When a (001)-oriented In6TiSc5 surface (Immm) (d_slab = 6.6 Å) is calculated with PBEsol, the work function is 3.8 eV.
When the (100) surface of SrYSb (I4/mmm) (9.5 Å film) is calculated with r2SCAN, the work function is 3.0 eV.
We ran PBEsol on Ba5SnS6 (C2/m) and found that its shear modulus (Hill average) is 25.30 GPa, its Young's modulus (Hill average) is 64.60 GPa, its Poisson's ratio (Hill average) is 0.277, its longitudinal speed of sound in a polycrystal is 4.251 km/s and its transverse speed of sound in a polycrystal is 2.362 km/s.
When Pd6Ge2As (P-62m) is calculated with HSE03, the calculated band gap is 0.0 eV.
We ran HSE06 on a substitutional magnesium impurity at the manganese site in MnCaF5 (C2/c) (sublattice concentration 1/4) (remark: not the ground state; doubtful) and found that its calculated widest gap near the Fermi level is 1.536 eV.
We ran PET-OMat-S (machine-learned potential) on Mn2ZnC (R-3m) and found that its lowest optical phonon at the zone centre (negative if imaginary) is 119.4 cm⁻¹.
When the (10-10) surface of IrPt2 (P-3m1) (16.7 Å film) is calculated with PBEsol, the work function is 5.6 eV.
When a neutral zinc antisite on the magnesium site in Zn3MgSeTe3 (Pmm2) (relative to the pure elements, supercell of 32 atoms) is calculated with PET-OMat-S (machine-learned potential), the formation energy is 1.0 eV.
We ran vdW-DF2 on the (100) surface of VAlO3 (P21/m) (19.6 Å film) (remark: not the ground state) and found that its magnetic moment is 0.4 μB per atom.
When a substitutional tin impurity at the aluminum site in AlCuPt2 (P4/mmm) (sublattice concentration 1/8) is calculated with HSE06, the density of states within about 0.4 eV of the Fermi level is 0.179 states/eV per atom.
We ran MGGAC on a neutral antimony vacancy (site 2 of 2) in Al5Sb3Te3 (Pmm2) (supercell of 44 atoms) and found that its net spin moment of the cell is 1 μB and its largest spin moment on one atom is 0.156 μB.
We ran TM on Ti5Al2CN2 (R-3m) and found that its density of states within about 0.4 eV of the Fermi level is 0.442 states/eV per atom.
When a neutral interstitial hydrogen atom in IrU2C2 (I4/mmm) (relative to the pure elements, supercell of 25 atoms) is calculated with SevenNet-0 (machine-learned potential), the formation energy is -0.3 eV.
We ran r2SCAN on a (11-20)-oriented Zn4AuHf surface (P6/mmm) (d_slab = 4.3 Å) and found that its surface energy is 1.2 J/m².
When a (110)-oriented In3CuAu2Y2Ca surface (Amm2) (d_slab = 3.6 Å) is calculated with r2SCAN+SOC, the density of states within about 0.2 eV of the Fermi level is 0.700 states/eV per atom.
When Al5Cu2CoRh2 (Amm2) is calculated with PBEsol, the lattice constant a is 2.917 Å, the lattice constant b is 4.170 Å, the lattice constant c is 20.91 Å, the density is 6.878 g/cm³, the mean distance to the nearest neighbour is 2.517 Å and the shortest distance between two atoms is 2.446 Å.
When lithium aluminate (LiAlO2) (R3m) is calculated with AFQMC, the cohesive energy is 5.407 eV/atom.
When a neutral nitrogen vacancy (site 2 of 4) in ScYN2 (P2/m) (relative to the pure elements, supercell of 24 atoms) is calculated with SCAN+rVV10 (remark: doubtful: it includes the strain energy of another functional's geometry), the formation energy is 4.0 eV.
We ran MACE-MPA-0 (machine-learned potential) on SnIn2MgO6 (R3) and found that its formation energy is -2.0 eV per atom.
When yttrium scandate (YScO3) (R-3) is calculated with PBEsol, the formation energy is -3.6 eV per atom.
When an ultrathin sheet of Mo2SeS3 (Pm) (layer count 3) is calculated with HSE06+D3, the calculated smallest direct gap is 1.536 eV.
We ran r2SCAN+SOC on a substitutional cadmium impurity at the iridium site in pyrite-type iridium oxide (6.25% Cd-doped) and found that its density of states within about 0.4 eV of the Fermi level is 0.566 states/eV per atom.
When a substitutional silicon impurity at the nitrogen site (site 2 of 2) in Mg2SrN2 (P4mm) (sublattice concentration 1/16) is calculated with r2SCAN, the substitution energy is 2.6 eV.
We ran r2SCAN on a substitutional cadmium impurity at the copper site (site 2 of 2) in TiCu2Rb2Te4 (C222) (sublattice concentration 1/8) and found that its net spin moment of the cell is 1 μB and its largest spin moment on one atom is 0.503 μB.